GFN1-xTB (tight binding) predicts that Al4P3As (space group R3m) (-1% biaxial strain in the (0001) plane) has an elastic strain energy of 2.054 meV per atom and a ⟨σ∥⟩ (tension positive) of -1.562 GPa. r2SCAN gives cubic Pb5Rh4Sn3 (space group P-43m) (uniaxial strain ∥ [110]: -1.2%) an elastic strain energy of 0.297 meV per atom and a uniaxial tensile stress (negative in compression) of -0.399 GPa. r2SCAN gives monoclinic Br2ClHK4 (space group P2/m) (+0.75% isotropic strain within the (001) plane) an elastic strain energy of 0.275 meV per atom and a ⟨σ∥⟩ (tension positive) of 0.182 GPa. WC gives AlB3N4 (space group P-4m2) (+1.5% uniaxial strain along [110]) an elastic strain energy of 2.236 meV per atom and a uniaxial tensile stress (negative in compression) of 7.080 GPa. PET-OMat-S (machine-learned potential) gives orthorhombic ZrO2 (zirconium oxide) (space group Pca2_1) (+1% isotropic strain within the (010) plane) an elastic strain energy of 2.478 meV per atom and a ⟨σ∥⟩ (tension positive) of 3.299 GPa. GFN1-xTB (tight binding) predicts that trigonal C6Si5Sn (space group P3m1) (-0.8% isotropic strain within the (0001) plane) has an elastic strain energy of 2.336 meV per atom and a ⟨σ∥⟩ (tension positive) of -4.084 GPa. PBEsol gives tetragonal CaWO4 (calcium tungsten oxide) (space group I4_1/a) (+2% strain along [001], no Poisson relaxation) an elastic strain energy of 1.962 meV per atom and a uniaxial tensile stress (negative in compression) of 2.393 GPa. MACE-MPA-0+D3(BJ) (machine-learned potential) gives Ga4Te3Se (space group P3m1) (+0.75% shear strain between [0001] and [11-20]) an elastic strain energy of 0.071 meV per atom and a shear stress of 0.108 GPa. SevenNet-l3i5 (machine-learned potential) predicts that Pb5SnS4Se2 (space group P-3m1) (+2.4% biaxial strain in the (11-20) plane, other dimensions held) has an elastic strain energy of 10.82 meV per atom and a ⟨σ∥⟩ (tension positive) of 2.467 GPa. r2SCAN predicts that rhombohedral ordered Mg0.5Cd0.5S (space group R3m) (+1.5% isotropic strain within the (0001) plane) has an elastic strain energy of 3.213 meV per atom and a ⟨σ∥⟩ (tension positive) of 1.548 GPa. rVV10 predicts that orthorhombic copper(II) telluride (+4.5% isotropic strain within the (001) plane) (remark: doubtful) has an elastic strain energy of 16.61 meV per atom. GFN1-xTB (tight binding) gives In3GaN4 (space group I-42m) (+2% biaxial strain in the (001) plane) an elastic strain energy of 4.270 meV per atom and a ⟨σ∥⟩ (tension positive) of 2.118 GPa.